Computed values

crystal	space group	case	theory	remark	result
clean W(110)	-	C atom (in C5H15N2Si; bonded to 3 H and Si, and to W of the surface) of reacted SiMe2(NMe2)2 (split into C5H15N2Si (on W) and CH3 (on W)), 0.88 nm⁻² coverage	PBEsol ΔSCF on r²SCAN+rVV10 geometries	its lab check passed, but had no case like this; other products may be lower	BE(C 1s) relative to the Fermi edge with single-line experimental calibration 284.04 eV
gaseous MoCp(CO)(NO)	-	name: carbonyl(cyclopentadienyl)(nitrosyl)molybdenum	binary-encounter-Bethe (BEB) theory on Hartree-Fock orbitals with an ωB97M-V threshold	not checked against measurements; its ionization threshold is unsure; Hartree-Fock's electronic state may differ from DFT's	total electron-impact ionization cross section at 50 eV 19.6 Å²; total electron-impact ionization cross section at 70 eV 21.1 Å²; total electron-impact ionization cross section at 100 eV 20.9 Å²; total electron-impact ionization cross section at 200 eV 17.0 Å²; total electron-impact ionization cross section at 500 eV 10.2 Å²; total electron-impact ionization cross section at 1000 eV 6.26 Å²
dissociation of adsorbed MoF6 into adsorbed MoF5 and F on F-precovered Mo(110) (7.1 F atoms per nm²)	-	surface cell area 1.12 nm²	optB88-vdW//rev-vdW-DF2	the same calculation in rev-vdW-DF2 missed its lab check on clean surfaces' barriers; the layer rearranges into a higher form than its reference, and a lower one may exist; an adsorbed state may be short-lived; no saddle, as the path falls straight to the products; further bonds break past the saddle	forward barrier on the proposed reaction coordinate, measured from the adsorbed reactant 0.07 eV
diamond cubic Si	Fd-3m	interstitial Au, charge 0, spin 1/2, about Td symmetry, nucleus: Si with 4 Si at 2.36 Å, 7.08 Å from the atom with the most spin, mean of 4 alike	DD-PBE0 on HSE06 geometries	this charge is never the stable one; probably depends on the cell's size; rough, as it's sensitive to the k-mesh; the isotropic part lacks core polarization	A_iso(²⁹Si) -4.89 MHz; silicon-29 dipolar hyperfine coupling constant (A∥ − A_iso)/2 -0.02 MHz
free pair of neutral tantalum and osmium atoms	-	lowest electronic state found, head-on collision, vs. center-of-mass energy	scalar-relativistic PBE0	not checked against measurements	apsis of the collision at 300 eV 0.979 Å; apsis of the collision at 1000 eV 0.758 Å; apsis of the collision at 3000 eV 0.578 Å
H_i near the a-HfO2/1L-MoS2 interface	-	0.3 Å into the monolayer MoS2 from interface 1, bonded to 1 O at charge +1, bonded to 1 Hf at charge -1	HSE06+D3(BJ)	one site in one model; its depth differs with its charge	total spin moment in charge state -1 0.00 μB; H–Hf bond length, the shortest bond of the H atom, in charge state -1 1.916 Å; IAO atomic charge of H for the defect in charge state -1 -0.37 e
non-crystalline In-Zn oxide of metal composition In:Zn = 1:3	-	Zn atom (bonded to 4 O; 2.45 Å from the defect) at interstitial H (charge +1; as a hydroxyl; nearest metals Zn at 2.4 Å, Zn at 2.5 Å, Zn at 2.5 Å, Zn at 2.5 Å and In at 2.6 Å)	r2SCAN meta-GGA	not checked against measurements; a learned potential made the glass; without the cell's charged background, about 0.2 eV higher per unit of positive charge; with the core hole its sign may differ	Zn 1s BE shift (initial state only) vs. mean Zn BE of the defect-free film 0.13 eV; defect-induced initial-state shift in the Zn 1s binding energy of the same atom -0.03 eV
the gas-phase ion-pair formation e⁻ + SnOI → SnO⁺ + I⁻ + e⁻	-	-	PBE0-D3(BJ)//ωB97X-D3(BJ)	not checked against measurements	Eth (thermochemical, 0 K) 7.46 eV
C_i at the asymmetric 31° (-5 -3 4)/(-3 2 1) GB in θ-CuAl2	-	position 3 in the MLIP stability order of 95 sites (most stable = 1), coverage of 0.91 solute atoms per nm²	RPBE	not checked against measurements	segregation energy relative to the most stable site in bulk CuAl2 (negative if bound) -0.32 eV
IGZO	P2/m, no. 10	Li–H defect pair (Li_Zn–H_i), Ga and Zn ordered in rows, charge 0, atom: O with 1 H at 1.00 Å, 1 Ga at 1.91 Å, 1 Zn at 2.03 Å and 1 Li at 2.08 Å, 1.0 Å from the defect	r²SCAN ΔSCF	such values missed their lab check	ΔEB(O 1s) relative to the same site in the perfect lattice 1.35 eV; O 1s XPS chemical shift vs. the mean of all oxygen sites in the defect-free crystal 1.43 eV; initial-state contribution to the O 1s core-level shift relative to the same site in the perfect crystal 0.75 eV; final-state term of the O 1s CLS (referenced to the equivalent site in the defect-free bulk) 0.60 eV
Hf(0001) substrate with a pseudomorphic Pd coating	-	-	RPBE	the same calculation in r2SCAN+rVV10 missed its lab check on wetting; the slab's magnetism may be an artefact; this method wrongly makes the bulk metal magnetic	energy change per atom on transferring metal from its unstrained bulk to monolayer 1 (negative when it wets) -1.30 eV; energy change per atom on transferring metal from its unstrained bulk to monolayer 2 0.60 eV; energy change per atom on transferring metal from its unstrained bulk to monolayer 3 0.26 eV; surface energy change Δγ at 1 ML, with the film metal referenced to its bulk -2.30 J m-2
an adlayer of CH3C on Ir(111)	-	1.03 nm² cell	r²SCAN+rVV10//rev-vdW-DF2	-	mean energy of formation per adsorbate from CH4(g) and H2(g) at 1.0 per nm² 0.71 eV; mean energy of formation per adsorbate from CH4(g) and H2(g) at 2.9 per nm² 0.78 eV; mean energy of formation per adsorbate from CH4(g) and H2(g) at 3.9 per nm² 0.83 eV; mean energy of formation per adsorbate from CH4(g) and H2(g) at 4.8 per nm² 0.88 eV; mean energy of formation per adsorbate from CH4(g) and H2(g) at 5.8 per nm² 0.92 eV; mean energy of formation per adsorbate from CH4(g) and H2(g) at 6.8 per nm² 0.97 eV
a shorted capacitor of polar (Pca21) HfO2 (001) between VO2-ended SrVO3(001) electrodes	-	8 cation planes thick, cubic perovskite SrVO3 strained to fit the film, abrupt single-domain model, polarization counted from cubic fluorite, at the interface that the polarization points away from	r²SCAN+rVV10	not checked against measurements; the electrode is strained by up to 7.2%; an electrode reconstructed	surface density of contacts between the film's O and the electrode's V 7.6 per nm²; min. contact length (film O to electrode V) 1.87 Å; average O(film)–V(electrode) bond length 1.87 Å; surface density of contacts between the film's Hf and the electrode's O 3.8 per nm²; closest Hf(film)···O(electrode) contact 2.11 Å; mean contact distance d(Hf_film–O_electrode) 2.11 Å
Mg and Ti co-doped wurtzite GaN (8.33% and 8.33% of cation sites, respectively)	-	cell and ions relaxed to zero stress, single Ga40Mg4Ti4N48 SQS cell	DFT (PBEsol)	not checked against measurements	squared thickness-mode coupling factor k_t² 2.5 %
reaction OsO3F2(g) + e⁻ → OsO2F2⁻(g) + O(g)	-	-	ωB97M-V//ωB97X-D3(BJ)	not checked against measurements; far from the other functionals	Eth (thermochemical, 0 K) 0.00 eV
H2 dissociation (H2* → 2 H*) on Rh(111) with 3.0 preadsorbed CH2CHCH2 per nm²	-	surface cell area 1.01 nm²	rev-vdW-DF2	not checked against measurements; an adsorbed state may be short-lived; it may split as it lands	energy of reaction with all species adsorbed separately -0.70 eV
free pair of neutral oxygen and arsenic atoms	-	lowest state found, E(AB) − E(A) − E(B)	scalar-relativistic PBE0	not checked against measurements	interaction energy at a separation of 0.15 Å 8896.6 eV; interaction energy at a separation of 0.2 Å 5085.2 eV; interaction energy at a separation of 0.25 Å 3239.0 eV; interaction energy at a separation of 0.3 Å 2180.9 eV; interaction energy at a separation of 0.35 Å 1477.9 eV; interaction energy at a separation of 0.4 Å 1026.7 eV
polar orthorhombic (Pca21) HfO2 with Sn on 6.25% of the cation sites and uncompensated vacancies on 1.56% of the O sites	-	stress-free, one quasi-random Hf30Sn2O63 cell	DFT-LDA	not checked against measurements	lattice constant a 5.193 Å; b lattice parameter 4.969 Å; c lattice parameter 5.009 Å
michenerite (BiPdTe)	-	r²SCAN geometry	LAK + Boltzmann transport with a constant mean free path	the same calculation in r2SCAN missed its lab check; without dispersion, so weakly bound layers or chains may lie too far apart; the mean Hall coefficient's sign depends on the scattering that is assumed	initial slope dρ_H/dB of the ordinary Hall resistivity at 295 K (negative if electron-like) 2.00 ×10⁻¹⁰ m³/C
aqueous cleavage of the Si-O bond of Si(OH)2-O in the ring Si(OH)2O(Si(OH)2O) (a cluster model of strained SiO2) by water (helped by H3PO4)	-	plus 3 explicit H2O, etchant conc. 1 M, proceeding associatively	r²SCAN-D4/SMD//B3LYP-D4	this method missed its lab check	relative Gibbs energy of the pre-reactive complex (25 °C, separated reactants as zero) 10.9 kJ mol⁻¹; Gibbs energy of activation Δ‡G for TS1 measured from the isolated reactants (formation of the Si-O bond, 25 °C) 20.6 kJ mol⁻¹; ΔG for forming the first intermediate, an adduct, from the separate reactants at 25 °C 1.0 kJ mol⁻¹; Gibbs free energy change from the separated reactants to the second intermediate, an adduct, at 25 °C 8.4 kJ mol⁻¹; G_rel of the product complex (25 °C, reference: infinitely separated reactants) -76.1 kJ mol⁻¹
acid dissociation [AgCl(H2O)2] ⇌ [AgCl(OH)]⁻ + H2O + H⁺ in aqueous solution	-	-	ωB97M-V/SMD//B3LYP-D4 with no outer waters and a literature proton hydration energy	this method missed its lab check; the method's mean absolute error on like measurements is 4.1 log units	acid ionization constant (pK_a) at 25 °C 10.5; ΔrG° at 25 °C 60.1 kJ mol⁻¹
gamma-TiAl	P4/mmm	r2SCAN structure	PBEsol + Boltzmann transport with a constant mean free path	the same calculation in r2SCAN missed its lab check; a component's sign depends on the scattering that is assumed	ordinary Hall coefficient for B ∥ a and ωcτ ≪ 1 at 295 K (RH < 0 for electrons) -0.299 ×10⁻¹⁰ m³/C; low-field ordinary Hall coefficient RH at 295 K for B ∥ c 0.562 ×10⁻¹⁰ m³/C; ordinary Hall coefficient R0 in the weak-field limit at 295 K, averaged over directions (negative for electron-like carriers) -0.012 ×10⁻¹⁰ m³/C
gas-phase protolysis CoCp2 + CH3OH → Co(CH3O)Cp + CpH	-	-	r²SCAN-D4//ωB97X-D3(BJ)	the same calculation in ωB97M-V missed its lab check on activation energies; the saddle lies below the separated products	doublet TS enthalpy relative to isolated reactants (T = 298 K) 78.3 kJ mol⁻¹
bare TiC(100) versus amorphous HfO2 with 6.7 OH per nm²	-	initial uptake of MoO2Cl2 with no inhibitor, precursor at 10 Pa	transition-state theory on rev-vdW-DF2//r²SCAN+rVV10 (no better than guessing on published processes)	this method missed its lab check on sticking probabilities; first steps on ideal surfaces, not a film's selectivity; one patch of a glass that a learned potential made; this approach missed its lab check on selectivity; uptake on TiC(100) may be too high	log₁₀ of the uptake-rate ratio of TiC(100) to HfO2 at 250 °C 0.0; log₁₀ of the uptake-rate ratio of TiC(100) to HfO2 at 400 °C 0.1
the aqueous cleavage of the Ge-O bond of Ge(OH)2F-OSiH3 (a cluster model of SiGe's oxide) by HF2⁻	-	3 further explicit waters, etchant at 1 mol/L, associative path	PBE0-D3(BJ)/SMD//B3LYP-D4	this method missed its lab check	largest free energy barrier at 25 °C measured from the reactants or any preceding minimum 35.5 kJ mol⁻¹; log₁₀(k_TST/s⁻¹) per bond (25 °C, [etchant] = 1 M) 6.6
polar orthorhombic (Pca21) ZrO2 with Sn on 3.12% of the cation sites and uncompensated vacancies on 3.12% of the O sites	-	stress-free, one quasi-random Zr31SnO62 cell, uniform polarization reversal with oxygen crossing the cation planes, through Pbcm	r²SCAN+rVV10	not checked against measurements	polarization switching barrier 116.9 meV per formula unit; relative energy of the reversed state (initial state = 0, dopants not redistributed) 12.6 meV per formula unit; Psp (half the switching charge along c) 66.0 μC cm⁻²
Al	Fm-3m	F trapped at a vacancy, F next to 3 Al	PBEsol on rescaled r²SCAN geometries	not checked against measurements	ZPE-uncorrected E_bind(F_i–vacancy) with attraction taken as positive 0.95 eV; Eb(F–vacancy) for interstitial F (positive = bound, incl. r²SCAN ZPE) 0.94 eV
first transition state in the aqueous cleavage of the Si-H bond of Si(GeH3)(SiH3)(OH)-H (a cluster model of SiGe) by F⁻	-	3 further explicit waters, etchant at 1 mol/L, associative path; at this point: Si-F forms	B3LYP-D4/C-PCM	-	silicon–hydrogen separation along the bond to the leaving group 1.487 Å; magnitude of the unstable-mode frequency 97 1/cm; forming Si–F bond distance 2.206 Å; ∠(forming bond, bond to LG) 80 °
rearranged surface-fluorinated m-HfO2(-111) slab bearing F, with a further 2 F substituted for each of 0.8 O atoms per nm²	-	1.31 nm² surface cell	r²SCAN+rVV10	a rebuilt layer, which a real surface needn't reach	mean net atomic charge (Bader) of added F with 3 Hf neighbors -0.75 e; average F–Hf bond length of added F bonded to 3 Hf 2.302 Å
polar orthorhombic (Pca21) HfO2 with Ti on 18.8% of the cation sites	-	σ = 0, Hf26Ti6O64 SQS (one configuration), monodomain, direction 1 = longest axis, direction 3 = +P defined from the fluorite structure	r2SCAN meta-GGA	not checked against measurements; functionals disagree widely	clamped-film piezoelectric coefficient d33,f along c -8.99 pm/V
amorphous In-Ga-Zn oxide (In:Ga:Zn = 5:1:6)	-	O vacancy holding one H (charge 0; with one electron trapped on metals)	LAK on r²SCAN geometries	not checked against measurements; a learned potential made the glass; such forms are almost never the stable ones; most sites may ionize in a larger cell; some sites aren't minima in HSE06	SD of the complete ESR hyperfine pattern from In, Ga and H (6-site average) 237.8 mT; narrowest overall EPR linewidth (standard deviation) from In, Ga and H hyperfine interactions across 6 sites 36.4 mT; standard deviation σ of the entire electron paramagnetic resonance spectrum due to indium, gallium and hydrogen hyperfine splittings, largest of 6 sites 504.7 mT; 1σ spread among 6 sites in the standard deviation of the whole electron spin resonance pattern due to indium, gallium and hydrogen hyperfine splittings 176.0 mT
bare Ru(0001)	-	reaction [C4H10O3P]H* + Hf(NEtMe)4 → [C4H10O3P]Hf(NEtMe)3* + HNEtMe (Hf(NEtMe)4 = tetrakis(ethylmethylamido)hafnium) at a full inhibitor layer of butylphosphonic acid (bound by BuPO3H2 → PC4H10O3* + ½ H2; 5.7 per nm²), less one molecule per cell,, 1.57 nm² cell, gas at 10 Pa	transition-state theory on rev-vdW-DF2//r²SCAN+rVV10	not checked against measurements; a chelated product may be lower; a product has no bond to the surface, and might desorb; the reference layer relaxed to a lower form; the separated products may be too high; with estimated vibrations	Arrhenius activation energy of the gaseous product's desorption step, 250 °C 0.78 eV; lg(k_des/s⁻¹) for gaseous product desorption, T = 250 °C 8.7